{"formula": "interstitial O at the coincidence interface of B20 CoSi(001) with Ti-terminated TiN(111)", "case": "1 solute per 1.15 nm², 6:15 surface unit cell match, twist angle 0°, TiN strain 1.5% and -2.4%", "xc": "RPBE", "remark": "not checked against measurements; an idealized interface, with no sites tried inside the TiN; the interface was relaxed in a higher electronic state", "interstitial segregation energy from bulk CoSi at the lowest-energy segregation site (negative if exothermic) [eV]": -3.76}
{"formula": "near-interfacial V_O in an amorphous SiO₂/InGaZnO₄ bilayer, both layers amorphous", "case": "with the Fermi level at the a-InGaZnO₄ VBM and O₂ molecules as reference state, 5.6 Å into a-SiO₂ from interface 1, 2 silicon neighbors", "xc": "hybrid DFT (HSE06)", "remark": "one site in one model; not converged with the cell's size; not checked against measurements", "formation energy (q = +2) [eV]": -1.60, "formation energy (q = +1) [eV]": 1.86}
{"formula": "gas-phase reaction AsEt3 → AsEt2 + Et", "xc": "r2SCAN-D4//PBE0-D3(BJ)", "BDE at 298 K [kJ/mol]": 234.8}
{"formula": "amorphous In-Ga-Zn-O (In:Ga:Zn = 1:1:2)", "case": "O atom (bonded to 1 In, 1 Ga and 2 Zn at 1.89 to 2.18 Å), melt-quench model no. 4, without defects", "xc": "DFT (r2SCAN)", "remark": "such values missed their lab check; a learned potential made the glass", "C_Q(¹⁷O) [MHz]": 1.90, "quadrupolar asymmetry": 0.34}
{"formula": "hydroxylated monoclinic HfO₂(1̄11) (2.3 terminal OH and 2.3 bridging OH per nm²) with adsorbed PH₃", "case": "undissociated, 0.76 molecules/nm²", "xc": "ωB97M-V//r2SCAN+rVV10", "remark": "not checked against measurements", "adsorption energy, negative when adsorption is favourable [eV]": -0.80}
{"formula": "CH₂C(C)CH* dissociation into CH₂CC* and CH* on Ru(0001) with 3.9 preadsorbed CN per nm²", "case": "surface cell area 1.02 nm²", "xc": "harmonic transition-state theory on r2SCAN+rVV10//rev-vdW-DF2", "remark": "the same calculation in rev-vdW-DF2 missed its lab check on clean surfaces' barriers", "decadic logarithm of the forward rate coefficient in s⁻¹ at 200 °C": 6.0, "decadic logarithm of the forward rate coefficient in s⁻¹ at 300 °C": 7.3, "decadic logarithm of the forward rate coefficient in s⁻¹ at 400 °C": 8.3}
{"formula": "F_O in the Pt(111)/m-HfO₂(010)/Pt(111) stack", "case": "mixed Hf/Pt site (2 Hf, 1 Pt), 2.4 Å from the electrode's outermost plane at interface 1, 9.4×10¹³ cm⁻²", "xc": "DFT (r2SCAN)", "remark": "one site in one model", "number of electrons transferred from the defect to the electrode (Bader)": 0.36, "minimum bond length at the F atom (F–Hf bond) [Å]": 2.11, "Bader partial charge of F [e]": -0.80}
{"formula": "CH₃CH₂CH₃_ads on molybdenum (321)", "xc": "rev-vdW-DF2", "internal C-C bond length of the adsorbate [Å]": 1.53}
{"formula": "amorphous In-Ga-Zn oxide (In:Ga:Zn = 1:3:6)", "case": "O atom (of a hydroxyl; neighbours Zn at 2.08 Å (which has 5 O), Zn at 2.15 Å (5 O), In at 2.32 Å (6 O); H at 0.966 Å; 0.97 Å from the defect) at interstitial H (charge +1; as a hydroxyl; nearest metals Zn at 2.5 Å, Zn at 2.5 Å, Zn at 2.5 Å, In at 2.6 Å and Zn at 3.1 Å)", "xc": "r2SCAN with a full core hole", "remark": "such values missed their lab check; a learned potential made the glass", "shift in the O K-edge absorption threshold with respect to the same atom without the defect [eV]": 1.69, "change in oxygen K-edge X-ray absorption centroid energy from that of the same atom without the defect [eV]": 0.87}
{"formula": "Ru adatom on the Si-terminated RuSi(210) surface (CsCl structure)", "case": "ideal bulk truncation, energetically most favorable termination", "xc": "DFT (PBEsol)", "remark": "the same calculation in r2SCAN missed its lab check on pure metals' adatoms; uses lower magnetic states in which it wasn't relaxed; this ideal face wouldn't be stable in equilibrium", "E_m∥, migration barrier in the [001] direction [eV]": 1.34, "diffusion activation energy Q = E_f + E_m along [001], stoichiometric crystal at 300 °C [eV]": 2.39}
{"formula": "Hf,C-codoped wurtzite AlN with 8.33% of the cation sites occupied by Hf and 8.33% of the anion sites by C", "case": "fully relaxed Al₄₄Hf₄C₄N₄₄ supercell, one special quasi-random structure", "xc": "r2SCAN+rVV10", "remark": "this method missed its lab check", "thickness-extensional coupling factor squared, k_t² [%]": 10.6}
{"formula": "the reaction NiI* → Ni* + I* on Si-terminated NiSi2(111)", "xc": "harmonic transition-state theory on rev-vdW-DF2", "remark": "this method missed its lab check on barriers", "decadic logarithm of the forward rate coefficient in s⁻¹ at 200 °C": 7.3, "decadic logarithm of the forward rate coefficient in s⁻¹ at 300 °C": 8.1, "decadic logarithm of the forward rate coefficient in s⁻¹ at 400 °C": 8.7, "log10 of the reverse reaction rate per site in s⁻¹ at unit coverages and 300 °C": 8.8}
{"formula": "H2S adsorbed on α-quartz SiO2(0001) with 9.7 geminal silanols per nm²", "case": "coverage 0.70 per nm², intact", "xc": "RPA+rSE@PBEsol//r2SCAN+rVV10", "remark": "the same calculation in CCSD(T)-corrected RPA+rSE missed its lab check", "adsorption energy, negative when adsorption is favourable [eV]": -0.23}
{"formula": "bare TiN(100) compared with a-Si₃N₄ terminated by 4.3 NH₂ and 4.3 NH groups per nm²", "case": "initial uptake of bis(cyclopentadienyl)ruthenium after the inhibitor trimethoxy(propyl)silane (100 Pa; a full layer wherever it stays), p_precursor = 10 Pa", "xc": "transition-state theory on optB88-vdW//r2SCAN+rVV10 (no better than guessing on published processes)", "remark": "r2SCAN+rVV10 missed its lab check on sticking probabilities; first steps on ideal surfaces, not a film's selectivity; one patch of a glass that a learned potential made; the limits are for a further step that takes 1 s or no time; the slab has a lower form; this approach missed its lab check on selectivity", "lower limit of log10 of the uptake rate on TiN(100) over that on Si₃N₄ at 250 °C": 8.9, "lower limit of log10 of the uptake rate on TiN(100) over that on Si₃N₄ at 350 °C": 7.7, "upper limit of the base-10 logarithm of the uptake rate on TiN(100) relative to Si₃N₄ at 250 °C": 12.5, "upper limit of the base-10 logarithm of the uptake rate on TiN(100) relative to Si₃N₄ at 350 °C": 10.7}
{"formula": "2H-MoS2", "sg": "P63/mmc", "case": "Na on Mo's site, with the pure elements as reservoirs", "xc": "r2SCAN+rVV10 with HSE06 band edges", "remark": "not checked against measurements", "energy of defect formation with the Fermi level at the gap centre [eV]": 5.06, "most stable charge state with the Fermi level at midgap [e]": -1}
{"formula": "cubic Y₂O₃", "sg": "Ia3̄", "case": "copper on the yttrium site, lattice site of multiplicity 8 and Wyckoff letter a, bonded to 6 O, bond lengths averaging 2.28 Å", "xc": "r2SCAN with HSE06 band edges", "remark": "this method missed its lab check on levels", "ZPL for capture of a valence-band hole (initial charge state -2) [eV]": 3.33, "Franck-Condon shift d_FC for capture of a hole by a center of charge -2 [eV]": 1.57, "mean energy of the phonons coupled to hole capture by a centre of charge -2 [meV]": 32, "lower bound on the HR factor for hole capture at charge -2": 48.9, "classical nonradiative hole-trapping barrier (defect charge -2 before capture) [eV]": 0.49, "PL FWHM (300 K, hole capture, initial charge -2) [eV]": 0.71}
{"formula": "amorphous Si3N4 with 4.3 NH2 and 4.3 NH per nm²", "case": "etch step (*N)3Si(NH2) + HF(g) + H2O(g) → (*N)3SiF + H2O(g) + NH3(g) (HF replacing NH2, with H2O as the proton's relay), at the Si that starts bonded to N at 1.73, N at 1.73, N at 1.79 and N at 1.79 Å, whose 1.73 Å bond breaks, 1.16 nm² cell", "xc": "r2SCAN+rVV10", "remark": "its edge-sharing tetrahedra may be unusually reactive; one patch of a glass that a learned potential made; one site of one small amorphous model; the surface is metastable, as it has a lower form", "equilibrium length of the product's new Si-F bond [Å]": 1.60}
{"formula": "anatase TiO2 with 1 Zr for Ti in 8 formula units", "case": "(101) film at -2% biaxial strain, space group Cm, the ideal anatase cell's axes, single domain at 0 K and fixed strain", "xc": "r2SCAN+rVV10 with PBEsol's Born charges and ε∞", "remark": "this method missed its lab check; the cell is polar, so this may be a frozen ferroelectric's response", "mean static dielectric constant ε_0": 43.8, "total (electronic + ionic) out-of-plane dielectric constant": 65.0, "ε_a(0)": 62.1, "b-axis static dielectric constant": 43.7, "static permittivity ε_c": 25.6}
{"formula": "Ga₂O₃ (amorphous)", "case": "O atom (neighbours Ga at 1.87 Å (which has 4 O), Ga at 1.88 Å (5 O), Ga at 1.92 Å (3 O); 2.99 Å from the defect) at an O vacancy (charge +1; the missing O was bonded to 3 Ga; nearest metals Ga at 1.7 Å, Ga at 2.0 Å, Ga at 2.3 Å, Ga at 3.1 Å and Ga at 3.2 Å)", "xc": "HSE06 on r2SCAN geometries", "remark": "not checked against measurements; a learned potential made the glass; this form is never the stable one in HSE06", "A_iso(¹⁷O) [MHz]": -59.9, "principal value of A(¹⁷O) with the smallest magnitude [MHz]": -47.8, "¹⁷O hyperfine coupling A_yy (intermediate-magnitude principal value) [MHz]": -47.9, "¹⁷O hyperfine tensor eigenvalue of greatest magnitude [MHz]": -83.9}
{"formula": "3C-SiC", "sg": "F-43m", "case": "K on C's site, charge +3, no free-carrier scattering, 1e20 defects/cm³", "xc": "HSE06 (partly with r2SCAN force constants) + T-matrix and Boltzmann transport", "remark": "the same calculation in r2SCAN missed its lab check on dopants that give free carriers; from a small supercell, whose images affect the defect strongly", "mean inverse phonon lifetime at 2 THz from the defect mass difference alone [ns⁻¹]": 0.064, "mean inverse phonon lifetime at 3 THz from the defect mass difference alone [ns⁻¹]": 0.37, "mean inverse phonon lifetime at 4 THz from the defect mass difference alone [ns⁻¹]": 1.4, "mean inverse phonon lifetime at 6 THz from the defect mass difference alone [ns⁻¹]": 13, "mean inverse phonon lifetime at 8 THz from the defect mass difference alone [ns⁻¹]": 61, "mean inverse phonon lifetime at 12 THz from the defect mass difference alone [ns⁻¹]": 27}
{"formula": "BaPt₂Ga₂", "sg": "P2₁/c", "case": "r2SCAN-relaxed structure, b < c < a", "xc": "r2SCAN+SOC + Boltzmann transport with a constant mean free path", "remark": "the same calculation in r2SCAN missed its lab check; a component's sign depends on the scattering that is assumed; so anisotropic that a polycrystal's value can lie far from the mean", "ordinary ⟨R_H⟩ (295 K, B → 0, orientation average) [×10⁻¹⁰ m³/C]": 4.81}
{"formula": "TS3 (Si–N bond cleavage by H₃PO₄, Si nitride model cluster Si(NH₂)₃-N(SiH₃)₂, aqueous phase)", "case": "3 further explicit waters, etchant at 1 mol/L, associative path; at this point: 2 H transfers", "xc": "ωB97M-V/SMD//B3LYP-D4", "Si-N Wiberg bond order (bond to the leaving group)": 0.74, "IAO atomic charge at the Si centre [e]": 1.75, "IAO atomic charge on the departing N atom [e]": -1.33}
{"formula": "heavily P-doped 4H-SiC (P6_3mc) with 2.78% substitution on the C sublattice (1.3×10²¹ cm⁻³)", "case": "periodically repeated neutral dopants, h site coordinated by 4 Si, r2SCAN lattice constants of the pristine host, site symmetry 3m, no SOC", "xc": "LAK on r2SCAN geometries", "remark": "not checked against measurements; another form is close in energy, and other methods may prefer it", "number of conduction-band electrons per donor": 1}
{"formula": "Ta", "sg": "Im3̄m", "case": "Cl bound to a monovacancy", "xc": "r2SCAN+rVV10 on rescaled r2SCAN geometries", "remark": "not checked against measurements", "common logarithm of the vacancy content per matrix atom that puts half of the Cl in Cl–vacancy complexes at 100 °C": -43.2, "common logarithm of the vacancy content per matrix atom that puts half of the Cl in Cl–vacancy complexes at 400 °C": -24.3, "common logarithm of the vacancy content per matrix atom that puts half of the Cl in Cl–vacancy complexes at 800 °C": -15.6}
{"formula": "amorphous In-Ga-Zn oxide (In:Ga:Zn = 4:2:3)", "case": "O atom (bonded to 1 In, 1 Ga and 1 Zn at 1.81 to 2.05 Å), defect-free, quenched sample 6", "xc": "LAK on r2SCAN geometries", "remark": "such values missed their lab check; a learned potential made the glass", "C_Q(¹⁷O) [MHz]": 4.58}
{"formula": "WO₂Cl₂ + N₂H₄ → WO₂(NH₂NH)Cl + HCl (gas-phase protonolysis)", "xc": "transition-state theory with Eckart tunneling on CCSD(T)//ωB97X-D3(BJ)", "remark": "the same calculation in ωB97M-V missed its lab check on rates; its basis overbinds saddles with such heavy atoms, so the barrier is probably too low", "common logarithm of the high-pressure limiting rate coefficient in cm³ molecule⁻¹ s⁻¹ at 100 °C": -16.4, "common logarithm of the high-pressure limiting rate coefficient in cm³ molecule⁻¹ s⁻¹ at 200 °C": -16.0, "common logarithm of the high-pressure limiting rate coefficient in cm³ molecule⁻¹ s⁻¹ at 300 °C": -15.8, "common logarithm of the high-pressure limiting rate coefficient in cm³ molecule⁻¹ s⁻¹ at 400 °C": -15.5}
{"formula": "Cu", "sg": "Fm3̄m", "case": "hop of a single Mo impurity into an adjacent Cu vacancy, 2.53 Å hop along (0, 0.5, 0.5) in fractional coordinates", "xc": "RPBE", "remark": "not checked against measurements; not relaxed in its magnetic state", "migration energy E_m [eV]": 0.64}
{"formula": "ZrCl₄ on the bare cobalt (0001) surface", "case": "undissociated, 1.19 molecules/nm²", "xc": "vdW-DF2", "closest bonding distance of adsorbate Zr to surface Co [Å]": 2.39}
{"formula": "gaseous PCl2(NHMe)⁺", "case": "doublet, cation of: dichloro(methylamino)phosphine", "xc": "ωB97X-D3(BJ)", "ZPE [eV]": 1.617}
{"formula": "gas-phase reaction SiCl(CH3)3 + Si(OSiH3)3 → Si(CH3)3 + SiCl(OSiH3)3", "case": "second reactant: a molecular model of an E′ centre, which is a threefold Si with an unpaired electron; surface modeled: silica", "xc": "ωB97M-V//ωB97X-D3(BJ)", "remark": "not checked against measurements", "ΔH‡(298 K) relative to separated reactants on the doublet surface [kJ/mol]": 57.3}
{"formula": "gas-phase reaction HN(CH3)2 + cyclo[CH2SiH2CH2SiH2] → CH3N(CH3)SiH2CH2SiH2CH3", "case": "second reactant: a molecular model of a carbosilane ring of two Si; surface modeled: a low-k organosilicate", "xc": "ωB97M-V//ωB97X-D3(BJ)", "remark": "not checked against measurements", "enthalpy of activation at 298 K (singlet pathway, from separated reactants) [kJ/mol]": 94.9}
{"formula": "freestanding (101)-oriented Hf₀.₅Zr₀.₅O₂ thin film 8 cation layers thick, cut from the ferroelectric orthorhombic Pca2_1 phase", "case": "c as the polar axis, Hf and Zr alternating plane by plane, 37 Å² slab cell with 2 × (F replacing O on its negative face plus F⁻ added on its positive face)", "xc": "one-shot HSE06 on r2SCAN+rVV10 orbitals and geometries", "remark": "not checked against measurements; it may have no barrier to the lower form; only metastable", "ionization energy shift with respect to the bare film (referenced to the bulk band edge, average of both faces) [eV]": 0.06}